Simulation summary

We ran DFT-r2SCAN on a neutral Ge-on-Ni antisite in Pt2Ni2GeSi (P4mm) (24-atom cell, from the pure elements) and found that its defect formation energy is 3.70 eV. We ran PET-MAD-S 1.6 (machine-learned potential) on Sr3AgIn (Cmcm, No. 63) and found that its bulk modulus is 23 GPa. We ran DFT (LDA) on Sr3CaPd4P4 (Pmm2, No. 25) (remark: doubtful: it includes the strain energy of another functional's geometry) and found that its energy of formation is -1.05 eV/atom. We ran r²SCAN+D3(BJ) on HfSn4S9Se (Cm, No. 8) and found that its lattice constant a is 22.48 Å, its lattice constant b is 3.666 Å, its lattice constant c is 8.772 Å, its density is 4.849 g/cm³, its mean distance to the nearest neighbour is 2.564 Å and its β of the conventional cell is 104.7 °. We ran DFT-PBEsol on the (100) face of Cr5Co (Cmmm, No. 65) (slab thickness = 7.9 Å) (remark: doubtful) and found that its surface energy is 3.36 J/m2. We ran DFT-PBEsol on an aluminum substitutional on zinc (next to 5 Pd, 1 Ti and 8 Zn) in TiPd2Zn3 (P4mm, No. 99) (1 in every 12 substituted) and found that its density of states within about 0.4 eV of the Fermi level is 0.567 states/eV per atom, its spin polarisation near the Fermi level is 1.62 % and its largest spin moment on one atom is 0.331 μB. We ran DFT-PBEsol on a copper substitutional on iron (site 2 of 3) in Fe3Pt4Ni (Pmma, No. 51) (1 in every 12 substituted) and found that its substitution energy is 0.12 eV. When a neutral Ca vacancy (site 2 of 2) in Ca2IrSi (R3m) (28-atom cell, from the pure elements) is calculated with SevenNet-0 (machine-learned potential), the defect formation energy is 1.94 eV. When LaNi2PN (Cmcm, No. 63) is calculated with BEEF-vdW (remark: doubtful: it includes the strain energy of another functional's geometry), the energy of formation is -0.83 eV/atom. When the (100) face of Al2MnWO8 (Cmmm, No. 65) (slab thickness = 9.3 Å) is calculated with PBEsol+DMFT, the theoretical band gap is 0.00 eV. When a cobalt substitutional on zinc in kesterite Cu2ZnGeTe4 (1 in every 4 substituted) is calculated with DFT-HSE06, the theoretical widest gap near the Fermi level is 0.506 eV, the theoretical gap between filled and empty levels is 0.506 eV, the net spin moment of the cell is 3 μB and the largest spin moment on one atom is 2.437 μB. When K5H4F (Immm, No. 71) is calculated with DFT (LDA) (remark: doubtful: it includes the strain energy of another functional's geometry), the energy of formation is -0.82 eV/atom. When WMo3P6As2 (Cm, No. 8) is calculated with DFT-PBEsol, the density of states within about 0.4 eV of the Fermi level is 0.195 states/eV per atom, the shear modulus (Hill average) is 129.6 GPa, the Young's modulus (Hill average) is 315.5 GPa, the Poisson's ratio (Hill average) is 0.217, the longitudinal speed of sound in a polycrystal is 6.922 km/s and the transverse speed of sound in a polycrystal is 4.162 km/s. We ran DFT-r2SCAN on Fr2WOCl5 (I4mm, No. 107) and found that its lattice constant a is 7.246 Å and its lattice constant c is 10.77 Å. When a beryllium substitutional on arsenic in Sb2AsS2 (C2/m, No. 12) (1 in every 6 substituted) is calculated with HSE06+D3(BJ) (remark: doubtful: it includes the strain energy of another functional's geometry), the substitution energy is 1.97 eV. When the (10-10) face of Li3CeSb2 (P-3m1, No. 164) (slab thickness = 7.9 Å) is calculated with DFT-r2SCAN, the ionization energy is 3.83 eV. When a (100) surface slab of CaMgBi (~9 Å thick, indexed on the ordered crystal's axes) is calculated with DFT (LDA), the density of states within about 0.2 eV of the Fermi level is 0.375 states/eV per atom. When PdGaAl (I4mm) is calculated with SevenNet-l3i5 (machine-learned potential), the shear modulus (Hill average) is 12.80 GPa, the Young's modulus (Hill average) is 37.18 GPa, the elastic constant C11 is 130.0 GPa, the elastic constant C12 is 126.8 GPa, the elastic constant C13 is 123.9 GPa and the elastic constant C33 is 164.8 GPa. When the (100) surface of CrRu3 (Imm2) (6.7 Å film) is calculated with DFT-PBEsol (remark: doubtful), the net moment is 0.14 μB/atom. We ran DFT-r2SCAN on the (100) face of SrAuIn (Pnma, No. 62) (slab thickness = 11.5 Å) and found that its mean distance to the nearest neighbour is 2.947 Å, its distance between the film's outermost nuclei is 11.13 Å and its shortest distance between two atoms is 2.716 Å. When the (010) surface of Pd8GaTe2 (P-1) (12.0 Å film) is calculated with DFT-HSE06, the theoretical band gap is 0.00 eV. We ran DFT-r2SCAN on a neutral magnesium vacancy (site 2 of 2) in Sr2Mg2Sb3 (P-1, No. 2) (28-atom host supercell) and found that its mean outward shift of the defect site's first shell of neighbours is -0.032 Å and its largest shift of a host atom is 0.217 Å. We ran rVV10 on AlBiSe (P21/m, No. 11) and found that its volume is 30.6 Å³/atom. When CaPdCuGa (R3m, No. 160) is calculated with DFT-r2SCAN, the lattice constant a is 4.301 Å, the lattice constant c is 14.81 Å, the density is 5.873 g/cm³, the mean distance to the nearest neighbour is 2.604 Å and the shortest distance between two atoms is 2.513 Å. When LaZnRhGe2 (I-4m2, No. 119) is calculated with r²SCAN+SOC, the density of states within about 0.2 eV of the Fermi level is 0.495 states/eV per atom. When ordered PdIn0.75Al0.25 (R3, No. 146) is calculated with r²SCAN+rVV10, the density of states within about 0.4 eV of the Fermi level is 0.280 states/eV per atom. When neutral oxygen at an interstitial site in W2MnB2 (P4/mbm, No. 127) (pure-element reservoirs, 30-atom supercell) is calculated with DFT-r2SCAN (remark: not the ground state; doubtful), the defect formation energy is 1.42 eV. When Sr3STeSe (P2/m, No. 10) is calculated with mTASK (remark: doubtful), the mean electron mass is 0.39 m_e. When Li substituting for Zn in Ca3ZnMnO6 (R-3c) (1 in 4) is calculated with DFT-HSE06 (remark: not the ground state), the theoretical widest gap near the Fermi level is 3.995 eV, the theoretical gap between filled and empty levels is 0.000 eV, the net spin moment of the cell is 11 μB and the largest spin moment on one atom is 2.909 μB. When a neutral hafnium-on-zinc antisite in ScHfRhZn (F-43m, No. 216) (32-atom host supercell) is calculated with DFT-r2SCAN, the mean outward shift of the defect site's first shell of neighbours is 0.039 Å and the largest shift of a host atom is 0.059 Å. We ran DFT-PBEsol on Zr2Pd2Au (Cmcm, No. 63) and found that its bulk modulus is 156 GPa. We ran optPBE-vdW on VMnCoSi (F-43m, No. 216) and found that its net moment is 0.23 μB/atom.